First-principles data

rev-vdW-DF2 gives RuHF4* dissociation to RuF4* + H* on the RuAl(110) surface exposing both Al and Ru a Ru-H distance in the transition state (breaking bond) of 2.23 Å, a magnitude of the transition state's imaginary frequency (rigid slab) of 577 cm-1, a net Bader charge on the adsorbate in the transition state of -1.73 e and a zero-point correction to the forward barrier of -0.07 eV.